DFT results

| Compound | Space group | System | Method | Remark | Result |
|---|---|---|---|---|---|
| CaCrH$_{6}$ | R$\bar{3}$ | - | DFT-HSE06 | - | calculated band gap 0.00 eV |
| Cd3BeSe4 | R3m | - | GW (G₀W₀@r2SCAN) | - | calculated band gap 1.89 eV |
| FeO$_{2}$I | C2/m | - | DFT-HSE06 | - | largest spin moment on one atom 4.185 μB |
| CoNi$_{2}$AuIn$_{2}$ | P$\bar{4}$m2 | - | DFT-PBEsol | not the ground state | density of states within about 0.2 eV of the Fermi level 1.214 states/eV per atom; spin polarisation near the Fermi level -62.47 %; largest spin moment on one atom 1.279 μB |
| In$_{2}$Al$_{2}$NAs$_{3}$ | P3m1 | - | DFT-r2SCAN | - | volume 22.2 Å³/atom |
| C$_{30}$H$_{20}$ | P$\bar{1}$ | pressure: 1 GPa | r2SCAN+D3(BJ) | - | volume 9.0 Å³/atom |
| MoSi | P2$_{1}$3 | - | PBEsol+SOC | - | density of states within about 0.2 eV of the Fermi level 0.683 states/eV per atom |
| CdAuGa | Pnma | - | SevenNet-l3i5 (machine-learned potential) | - | formation energy -0.18 eV/atom |
| intermetallic Pd6AlBi | Amm2 | - | r2SCAN+SOC | - | density of states within about 0.4 eV of the Fermi level 0.430 states/eV per atom |
| NiPdSn$_{2}$ | P2$_{1}$/m | - | DFT-HSE06 | - | calculated band gap 0.00 eV |
| CSe$_{2}$ | P4$_{2}$/mnm | optimized under 0.5 GPa with P41212 as input | r2SCAN+D3(BJ) | - | enthalpy relative to the Cmce structure 17.95 meV/atom |
| Ca$_{3}$NiMnO$_{6}$ | R$\bar{3}$c | - | DFT-r2SCAN | not the ground state | formation energy -2.62 eV/atom |
| Ge2Si5C5Sn2 | R3m | - | rMS-RPBEl | - | calculated band gap 0.00 eV |
| Cr8Ru | I4/mmm | - | PET-OMat-S (machine-learned potential) | - | formation energy 0.05 eV/atom |
| TiNi2Pt | P4/mmm | - | optB88-vdW | doubtful: the average over energy may be far from the value at the Fermi level itself, and can even change the other way | density of states within about 0.2 eV of the Fermi level 0.356 states/eV per atom |
| Nb$_{3}$Au$_{2}$ | I4/mmm | - | AM05 | - | density of states within about 0.2 eV of the Fermi level 0.698 states/eV per atom |